First-principles data

| formula | theory | log10 of the forward rate constant in s⁻¹ at 200 °C | log10 of the forward rate constant in s⁻¹ at 300 °C | log10 of the forward rate constant in s⁻¹ at 400 °C | lg(k_rev/s⁻¹) at 300 °C, site-normalised, unit coverages |
|---|---|---|---|---|---|
| reaction CNH* → NH* + C* on Si-terminated hexagonal MoSi2(10-11) | harmonic transition-state theory on RPBE//rev-vdW-DF2 | -0.6 | 1.9 | 3.6 | -4.1 |